perovskite SrTiO₃ supercell of 8 formula units with 1 Ti replaced by Mg and another 2 by Nb, lowest-energy configuration found, zero stress, space group P1, pseudocubic axes with a ≤ b ≤ c
functional: PBEsol on r2SCAN+rVV10 geometries
remark: not checked against measurements; its symmetry isn't settled
a-axis Born effective charge averaged over the Nb atoms: 6.98 e
average Born effective charge of Nb along the b axis: 6.97 e
mean Z*_cc(Nb): 7.99 e
a-axis Born effective charge averaged over the Ti atoms: 7.06 e
average Born effective charge of Ti along the b axis: 7.04 e
mean Z*_cc(Ti): 6.34 e